Within DFT-LDA, MgCdZn2S4 in Amm2 is found to have an orientationally averaged effective hole mass (harmonic average) of 0.461 m_0. Within DFT-LDA, ordered InSe0.5S0.5 in R3m is found to have an orientationally averaged effective hole mass (harmonic average) of 0.173 m_0. Within r²SCAN+rVV10, CdIn2SiP4 in I-42m is found to have an orientationally averaged effective hole mass (harmonic average) of 0.355 m_0. CsRbMg2P2 in P4mm was studied in GGA-PBEsol, where its orientationally averaged effective hole mass (harmonic average) equals 0.734 m_0, its VRH shear modulus G equals 17.91 GPa, its Young's modulus E in the Hill approximation equals 43.06 GPa, its elastic stiffness coefficient c11 equals 69.15 GPa and its elastic stiffness coefficient c12 equals 8.12 GPa. Within r²SCAN, Rb2CaCl4 in I4/mmm is found to have an orientationally averaged effective hole mass (harmonic average) of 2.678 m_0. Cs2PdClBr3 in Amm2 was studied in vdW-DF3-opt1, where its orientationally averaged effective hole mass (harmonic average) equals 3.171 m_0. Within SOGGA, SnGe2S5Te in P1 (remark: doubtful: the gap is so narrow that the bands may be inverted) is found to have an orientationally averaged effective hole mass (harmonic average) of 0.800 m_0. TiPdPtTe3Se3 in R3 was studied in r²SCAN (remark: doubtful: the gap is so narrow that the bands may be inverted), where its orientationally averaged effective hole mass (harmonic average) equals 0.957 m_0.